RuNi (P4/mmm, no. 123) was studied in TM, where its cell volume per atom equals 12 Å3/atom.
Within PBEsol, SrBaH₃Cl (C2/m, no. 12) is found to have a lowest zone-center optical phonon frequency (negative if imaginary) of 66.90 cm⁻¹, a direction-averaged optical dielectric constant of 4.430 and a n∞ (orientational average) of 2.105.
Tl₂H₂I₃Br (Fmm2, no. 42) was studied in HSE06, where its cell volume per atom equals 34 Å3/atom.
Within PET-OMat-S+D3(BJ) (machine-learned potential), gallium monosulfide (GaS) (R3̄m, no. 166) is found to have a lowest zone-center optical phonon frequency (negative if imaginary) of 64.97 cm⁻¹.
Within r²SCAN, Ga₄MgAgLa (P4/mmm, no. 123) (remark: without LO-TO splitting) is found to have a highest Γ-point phonon frequency of 229 cm⁻¹.
Zn₅BeS₄Se₂ (P3m1, no. 156) was studied in r²SCAN, where its cell volume per atom equals 20 Å3/atom.
Within r²SCAN, NiPt₃Mn₄ (P4/mmm, no. 123) is found to have a volumetric mass density of 12.49 g/cm^3, an average nearest-neighbour interatomic distance of 2.643 angstrom, a cell length a of 2.933 angstrom, a unit-cell parameter c of 13.35 angstrom and a mean Pt-site bond distance (CN = 8) of 2.701 angstrom.
Hg₅MgS₅Se (Cm, no. 8) was studied in PET-OMAD-S (machine-learned potential), where its arithmetic mean of the Voigt and Reuss shear moduli equals 14.35 GPa, its E_VRH equals 39.64 GPa, its frequency of the highest optical mode at Γ in the computed cell equals 334.2 cm⁻¹, its VRH Poisson's ratio equals 0.382, its aggregate compressional wave velocity VP equals 3.295 km/s and its S-wave velocity of the polycrystalline material equals 1.441 km/s.
Within PBEsol, CuCdLa₂ (P4/mmm, no. 123) (lattice fixed to that of La₂AgCu) is found to have a product of resistivity and electron mean free path in the ab plane of 11.42 10⁻¹⁶ Ω m² and a ρ × λ parallel to the c axis of 12.91 10⁻¹⁶ Ω m².
SrPdP (I41md) (-1.5% uniaxial strain along [100]) was studied in PBEsol (remark: without LO-TO splitting), where its highest Γ-point phonon frequency equals 315 cm⁻¹.
Within SevenNet-l3i5 (machine-learned potential), CuPdYMg (F4̄3m, no. 216) is found to have a K0 of 77 GPa.
Within r²SCAN, carbon (C) (Fd3̄m, no. 227) (uniaxial [110] strain of -0.5%) is found to have a lowest zone-center optical phonon frequency (negative if imaginary) of 1322 cm⁻¹, an isotropic average of the lattice thermal conductivity tensor at 300 K of 2391 W/m-K and a κl,avg (300 K, no isotope scattering) of 3427 W/m-K. In the lab, unstrained C (diamond, Fd-3m) shows a thermal conductivity of 2000 W/(m K) (type I).
Within PET-OMAD-S (machine-learned potential), Nb₄SeS₃ (P6̄m2, no. 187) is found to have a cell volume per atom of 16 Å3/atom.
CdNi2Ga (P4/mmm) (on the lattice of MgNi2Ga) was studied in r²SCAN, where its D(E) averaged from about 0.2 eV below to about 0.2 eV above EF equals 0.510 states/eV per atom, its Fermi velocity averaged over the Fermi surface equals 5.635 10⁵ m/s, its isotropically averaged Drude plasma energy equals 6.626 eV, its basal-plane Drude plasma energy ħω_p equals 6.808 eV, its unscreened plasma frequency along c equals 6.247 eV and its product of resistivity and electron mean free path, averaged over directions equals 7.552 10⁻¹⁶ Ω m².
Cd₂Zn₂SeTe₃ (Amm2, no. 38) was studied in HSE06, where its computed energy band gap equals 1.4 eV.
YLa₃O (Pm3̄m, no. 221) was studied in MACE-MPA-0 (machine-learned potential), where its lowest zone-center optical phonon frequency (negative if imaginary) equals 56.82 cm⁻¹.